First-principles data

Mn3CuLa4O12 (space group P-1) by r²SCAN+U → spontaneous magnetization 0.49 T, spin polarization at the Fermi level 100 %
Cs3SrB2O6 (space group P-3m1) by r²SCAN → spontaneous magnetization 0.050 T, spin polarization at the Fermi level -100 %
IrLi5O6 (space group C2/m) by r²SCAN → spontaneous magnetization 0.23 T, spin polarization at the Fermi level 100 %
C10H12CuN2O8S2 (space group P21/c) by r²SCAN+rVV10 → spontaneous magnetization 0.034 T
MgCrO3 (space group P-1) by r²SCAN+U → spontaneous magnetization 0.48 T
Ag8Cr (space group I4/mmm) by r²SCAN → spontaneous magnetization 0.35 T, spin polarization at the Fermi level -16 %
CaTl2K3O6 (space group C2/m) by r²SCAN → spontaneous magnetization 0.061 T
ReTlLi2Cl8 (space group P-1) by r²SCAN+rVV10 → spontaneous magnetization 0.081 T
AuNi4Y (space group F-43m) by r²SCAN → spontaneous magnetization 0.19 T, spin polarization at the Fermi level -72 %
K2TaBr6 (space group P21/c) by r²SCAN+rVV10 → spontaneous magnetization 0.042 T
Tl2CdRuO6 (space group R3) by r²SCAN → spontaneous magnetization 0.19 T, spin polarization at the Fermi level -70 %
Pt2Ni2V (space group C2/c) by r²SCAN → spontaneous magnetization 0.001 T, spin polarization at the Fermi level -10 %
P3TeO9 (space group Cc) by r²SCAN → spontaneous magnetization 0.065 T
PbFe(TeO3)2 (space group C2/c) by r²SCAN+U+rVV10 → spontaneous magnetization 0.27 T
IrCs4O6 (space group R-3c) by r²SCAN → spontaneous magnetization 0.048 T, spin polarization at the Fermi level 100 %
Ni3FeGe (space group C2/c) by r²SCAN → spontaneous magnetization 0.88 T, spin polarization at the Fermi level -23 %